DFT results

| crystal | case | method | remark | result |
|---|---|---|---|---|
| NH₂-functionalized Si(100)-(2×1) with one NH₂/H pair on each dimer, identically oriented throughout the row | reaction N-H* + AlMe2(OiPr) → N-AlMe(OiPr)* + CH4 (first ligand exchange), in-plane supercell area of 1.18 nm² | transition-state theory on r²SCAN+rVV10 | this method missed its lab check on barriers | log10 surface reaction rate constant (s⁻¹, from the adsorbed state, 100 °C) -0.7; log10 surface reaction rate constant (s⁻¹, from the adsorbed state, 200 °C) 2.2; log10 surface reaction rate constant (s⁻¹, from the adsorbed state, 300 °C) 4.0; log10 surface reaction rate constant (s⁻¹, from the adsorbed state, 400 °C) 5.4 |
| otherwise clean Ge(001)-2×1, strained by +1.5% in its plane | reaction H* + H* → H2(g) (recombinative desorption) at the two atoms of one dimer (Ge-H and Ge-H), 2.64 nm² cell | transition-state theory on rev-vdW-DF2//r²SCAN+rVV10 | r2SCAN+rVV10 missed its lab check on barriers | log10 k (k in s⁻¹) at 300 °C -0.3; log10 k (k in s⁻¹) at 400 °C 1.8; log10 k (k in s⁻¹) at 500 °C 3.4 |
| otherwise H-terminated Si(001)-(2×1) | reaction SiHCl3(g) → SiHCl2* + Cl* (dissociative adsorption; SiHCl2 goes to the Ge atom and Cl to the Si atom) at neighbouring atoms of two dimers in one row (bare Si and bare Ge), A = 2.36 nm² per surface cell | transition-state theory on rev-vdW-DF2//r²SCAN+rVV10 | r2SCAN+rVV10 missed its lab check on barriers | log10 k_ads→TS (k in s⁻¹) at 800 °C 11.6; log10 k_ads→TS (k in s⁻¹) at 1000 °C 11.6 |
| clean alpha-Al₂O₃ (0001) | etch step SF4(g) → F (on 1 Al) + SF3 (near the surface, with no covalent bond to it), where the SF3 is held as a cation (SF4 breaking its S-F bond), simulation cell of 1.37 nm² | transition-state theory on rev-vdW-DF2//r²SCAN+rVV10 | not checked against measurements | log₁₀ k at 25 °C (barrier crossing from the start of the path, k in s⁻¹) 10.3; log₁₀ k at 250 °C (barrier crossing from the start of the path, k in s⁻¹) 11.5; log₁₀ k at 600 °C (barrier crossing from the start of the path, k in s⁻¹) 12.1 |
| α-cristobalite SiO2(101) with 4.9 single silanols per nm² | reaction O-SiMe3* + WF6 → O-WF5* + SiMe3F (inhibitor's displacement; following O-H* + SiMe3(NMe2) → O-SiMe3* + HNMe2; the grafted Si is bonded to one O of the surface), 1.63 nm² cell | transition-state theory on HSE06-D3(BJ)//r²SCAN+rVV10 | not checked against measurements; a higher saddle may lie on the way | log10 k_ads→TS (k in s⁻¹) at 300 °C -8.0; log10 k_ads→TS (k in s⁻¹) at 400 °C -5.4 |
| otherwise clean Si0.75Ge0.25(001)-2×1, strained to the lattice of Si (−1.0%) | reaction H* + H* → H2(g) (recombinative desorption) at neighbouring atoms of two dimers in one row (Si-H and Ge-H), 2.36 nm² cell | transition-state theory on RPBE//r²SCAN+rVV10 | r2SCAN+rVV10 missed its lab check on barriers; one random arrangement of the alloy | log10 k (k in s⁻¹) at 400 °C 3.0; log10 k (k in s⁻¹) at 600 °C 5.4; log10 k (k in s⁻¹) at 800 °C 6.8; log10 k (k in s⁻¹) at 1000 °C 7.9 |
| pristine Ir(111) surface | reaction Br* + H* → HBr (ligand's removal by adsorbed hydrogen; following HBr → Br* + H*), A = 1.02 nm² per surface cell | transition-state theory on r²SCAN+rVV10 | not checked against measurements; the products lie above the transition state | log10 k (k in s⁻¹) at 100 °C -7.1; log10 k (k in s⁻¹) at 200 °C -2.7; log10 k (k in s⁻¹) at 300 °C 0.2; log10 k (k in s⁻¹) at 400 °C 2.2 |
| fluorinated wurtzite ZnO(10-10), with 11.9 F per nm² | ligand transfer F* + NbCl5 → Cl* + NbFCl4, which hands Cl to a top Zn atom (originally bonded to 4 F and 1 O), 1.34 nm² cell | transition-state theory on ωB97M-V//r²SCAN+rVV10 | r2SCAN+rVV10 missed its lab check on barriers; a higher saddle may lie on the way; a ligand has nearly transferred in the adsorbed state; a lower path may exist; much of the barrier may be the way back from a partly reacted state; the products lie above the transition state; the surface is metastable, as it has a lower form | log10 k_ads→TS (s⁻¹) at 150 °C, adsorbed state as reactant 9.6; log10 k_ads→TS (s⁻¹) at 250 °C, adsorbed state as reactant 10.2; log10 k_ads→TS (s⁻¹) at 350 °C, adsorbed state as reactant 10.6 |
| otherwise H-covered 4H-SiC(000-1) with bilayer steps | reaction SiH2Cl* + H* → SiH2* + HCl(g) (elimination from an adsorbed fragment; the group's Cl leaves with the other site's H, and its Si atom bonds to that site) at two neighbouring atoms of a step's edge (Si-SiH2Cl and Si-H), 2.62 nm² cell | transition-state theory on HSE06-D3(BJ)//r²SCAN+rVV10 | not checked against measurements | log10 k (k in s⁻¹) at 1100 °C 4.2; log10 k (k in s⁻¹) at 1350 °C 5.7; log10 k (k in s⁻¹) at 1600 °C 6.7 |
| GaN (101̄0) surface, otherwise clean | reaction Ga(CH3)2* + H* → GaCH3* + CH4(g) (elimination from an adsorbed fragment; the group's CH3 leaves with the other site's H) at two bonded surface atoms (Ga-H and N-Ga(CH3)2), A = 1.32 nm² per surface cell | transition-state theory on rev-vdW-DF2//r²SCAN+rVV10 | not checked against measurements | log10 k (k in s⁻¹) at 700 °C 2.5; log10 k (k in s⁻¹) at 900 °C 4.4; log10 k (k in s⁻¹) at 1100 °C 5.7 |
| W(110) with its terrace covered by 0.9 Br per nm² | etch step *WBr + *Br → WBr2(g) (the W is an adatom, and takes Br from the terrace), surface area of 1.13 nm² per cell | transition-state theory on r²SCAN+rVV10 | not checked against measurements; a higher saddle may lie on the way; the initial surface has a lower form; the products lie above the transition state | log10 k for crossing the barrier at 25 °C (k in s⁻¹) 6.7; log10 k for crossing the barrier at 250 °C (k in s⁻¹) 9.3; log10 k for crossing the barrier at 600 °C (k in s⁻¹) 10.6 |
| amorphous Si3N4 with 4.3 NH2 and 4.3 NH per nm² | reaction N-H* + Hf(NMe2)4 → N-Hf(NMe2)3* + HNMe2 (first ligand exchange), A = 1.16 nm² per surface cell | transition-state theory on HSE06-D3(BJ)//r²SCAN+rVV10 | r2SCAN+rVV10 missed its lab check on barriers; a more strongly bound state lies off this path; its edge-sharing tetrahedra may be unusually reactive; one patch of a glass that a learned potential made | log10 k_ads→TS (k in s⁻¹) at 100 °C 8.8; log10 k_ads→TS (k in s⁻¹) at 200 °C 9.6; log10 k_ads→TS (k in s⁻¹) at 300 °C 10.1; log10 k_ads→TS (k in s⁻¹) at 400 °C 10.4 |